First-principles data

a mean-field microkinetic model on rev-vdW-DF2 (worse than guessing on published processes) gives thermal ALD of Al3Ta on Al-terminated Al3Ta(110) from Ta((CH3)3CN)(N(CH3)2)3, then Al(CH3)2Cl, then H2 (doses: 10 Pa for 2 s then 100 Pa for 10 s then 100 Pa for 10 s, with 5 s purges) (remark: this model missed its lab check; growth from the precursor alone may be false; the model has no sink for the precursor's carbon, so any that stays limits growth; no growth of Al3Ta, with solid TaC favoured; that may be false, as this functional puts deposition too far uphill) a net areal density of Al atoms added per cycle at 100 °C of 0.00 atoms/nm² and a net areal density of Ta atoms added per cycle at 100 °C of 0.00 atoms/nm².
harmonic transition-state theory on rev-vdW-DF2 predicts that the surface reaction WF6* + Si* → WF5* + SiF* on the Si-terminated (112) surface of tetragonal WSi2 (remark: this method missed its lab check on barriers; the surface itself rearranges; DFT didn't follow the whole path) has a log10 of the backward rate constant in site⁻¹ s⁻¹ at 300 °C and unit coverages of -1.1.
r2SCAN+rVV10 predicts that one Ru atom on free-standing monolayer 1T-PtSe2 with one Pt vacancy (remark: this method missed its lab check) has a saddle-point energy for passing through, measured from the free-atom limit of -2.65 eV, a relative energy of the pass-through transition state (zero: Ru atom in its bulk) of 4.02 eV and a transition-state energy for passing through the sheet, relative to an adatom on the pristine sheet of 0.37 eV.
r2SCAN+rVV10 gives a 4-atom rhodium cluster supported on monolayer SnS2 in the 1T phase (lowest-energy structure found, unreacted with the surface) (remark: this method missed its lab check; rests on an intact structure that is metastable against reacting with the surface; the flat form isn't level) an energy gain per atom on clustering of isolated adatoms (positive if clustering is favorable) of -0.47 eV, an energy required to detach a single atom from the cluster onto the bare surface as an isolated adatom of -0.36 eV, an E/atom above the bulk metal of 1.61 eV, a per-atom atomisation energy of the adsorbed cluster into gas-phase atoms, leaving the clean slab of 4.17 eV and a dissociation energy into adsorbed 2-atom and 2-atom clusters of 0.34 eV.
hybrid DFT (HSE06) gives a vacancy of Sr in tetragonal SrTiO3 in I4/mcm (charge -1, spin 1/2, about C1 symmetry, nucleus: O with 2 Ti at 2.08 to 2.09 Å and 2 Sr at 2.72 to 2.78 Å, with the most spin) (remark: this charge is never the stable one; some of the distortion may be the host's own) an oxygen-17 hyperfine interaction tensor eigenvalue closest to zero of 76.4 MHz, a ¹⁷O A-tensor eigenvalue of intermediate magnitude of 76.9 MHz, a ¹⁷O principal hyperfine coupling constant (largest in magnitude) of -291 MHz and an A_iso^core(¹⁷O) of 105 MHz.
PBE0-D3(BJ) predicts that gaseous Mo(NtBu)2Et2 has a permanent electric dipole moment of 0.69 D, a HOMO level of -6.31 eV, a theoretical HOMO-LUMO separation of 5.08 eV, a ZPE correction to the electronic energy of 1001.7 kJ mol⁻¹, a S°_298 of 638 J/(mol K) and a harmonic frequency of the strongest IR band of 1278 1/cm.
DFT (r2SCAN) gives F on O's site next to interstitial H in monoclinic HfO2 in P21/c (on the O site with 3 Hf neighbours at a mean 2.08 Å, net spin 0 μB at charge +2 and 1 μB at charge +1) (remark: one charge is never the lowest (negative U); the pair isn't bound at some charges) a mass-weighted lattice relaxation ΔQ between the +2 and +1 charge states of 1.84 amu^½ Å and a ΔR_max between charge states +2 and +1 of 0.16 Å.
transition-state theory on r2SCAN+rVV10 gives the reaction Si-CH3 + H2O → Si-OH + CH4 of one molecule with one Si-CH3 bond in organosilicate glass (SiCOH) with CH3/Si = 2/3 (Si27C18O45H54 model) (one bond chosen as representative, 1.83 Å long, coordination 3 O + 1 C at the attacked Si and 3 H + 1 Si at the leaving C, angles to the bond at that C 108°, 111°, 113°) (remark: not checked against measurements; the glass is a bond-switching model; no tunnelling or back reaction) a log10 of the pre-exponential factor in s⁻¹ at 25 °C, including the zero-point contribution of 13.7, a log10 of the reaction rate constant k in s⁻¹ at 400 °C, starting from the molecular precursor state beside the bond of -4.4, a log10 of the number of reactions per bond per second at 400 °C when equilibrated with the gas at 1 bar of -8.2, a log10 of the pre-exponential factor in s⁻¹ at 400 °C, including the zero-point contribution of 12.6, a log10 of the reaction rate constant k in s⁻¹ at 900 °C, starting from the molecular precursor state beside the bond of 2.4 and a log10 of the number of reactions per bond per second at 900 °C when equilibrated with the gas at 1 bar of -2.4.
optB86b-vdW on r2SCAN geometries gives vacancy-mediated migration of copper in Re in #194 (Re-site substitutional–vacancy pair, vacancy also on the Re site) (remark: the same calculation in r2SCAN missed its lab check on differences between solutes) an intrinsic diffusion activation energy (equilibrium vacancies) of 4.96 eV and an extrinsic diffusion activation energy (fixed vacancy concentration) of 1.63 eV.
r2SCAN+rVV10 gives an otherwise bare GaAs(110) slab with adsorbed acetic acid (non-dissociative adsorption, θ = 0.74 nm⁻²) a net QTAIM charge of the adsorbate of -0.03 e and an adsorption-induced vacuum level shift of -0.59 eV.
r2SCAN+rVV10 gives the reaction GeH3* → GeH2* + H* (decomposition of an adsorbed fragment; the group's H moves to a surface Si atom that is three or more bonds from its site, and its Ge atom bonds to a surface P atom that is two bonds from its site) at the two atoms of one dimer (Si-GeH3 and Si-H) on otherwise clean Si(001)-2×1 with one P atom substituted at the nearest equivalent top-layer site that is not bonded to the site (surface supercell of 2.36 nm²) (remark: a bare dimer is flat rather than buckled in some state) a difference in zero-point energy between products and reactants (products minus reactants) of 0.01 eV.
r2SCAN+rVV10//rev-vdW-DF2 predicts that AlCl on Cu(111) (remark: the same calculation in rev-vdW-DF2 missed its lab check) has an adsorption energy E_ads (negative = bound) of -2.64 eV and a formation energy referenced to solid Al and gas-phase HCl and H2 of -1.87 eV.
r2SCAN with HSE06 band edges predicts that a substitutional tin atom in diamond-cubic Ge (dopant-favourable growth limit, (Δμ_Sn, Δμ_Ge) = (0, 0) eV with respect to the elements) (remark: an unsure finite-size correction; not checked against measurements) has a formation energy (charge 0, Fermi level at VBM) of 0.30 eV and a formation energy with the Fermi level at midgap of 0.30 eV.
ωB97M-V//PBE0-D3(BJ) predicts that gaseous MoOBr has an energy of the broken-symmetry doublet relative to the quartet of 35.7 kJ/mol.
LAK on r2SCAN geometries predicts that an In atom (bonded to 6 O; to 7 O without the defect; 2.24 Å from the defect) at an O vacancy (charge +2; the missing O was bonded to 4 In; nearest metals In at 2.1 Å, In at 2.2 Å, In at 2.5 Å, In at 2.7 Å and Ga at 3.7 Å) in amorphous InGaO_x (In/Ga = 1/1) (remark: such values missed their lab check, which had only other elements; a learned potential made the glass) has a ¹¹⁵In NQCC (C_Q) of -81 MHz.
rev-vdW-DF2 on r2SCAN+rVV10 geometries gives the reaction B-C + H2 → B-H + H-C of one molecule with one B-C bond in amorphous SiBCN with 8 at.% H (Si28B24N54C8H10 model) (one representative reaction site, r(B–C) = 1.55 Å, first shell of attacked B: 2 N + 1 C, of leaving C: 2 B + 2 Si, at 99°, 111° and 118° from the C–B bond) (remark: not checked against measurements; the glass is a bond-switching model; this glass's gap and easiest reactions may be those of defects) a relative energy ΔE of the reactant complex (free gas + empty glass = 0) of -0.09 eV.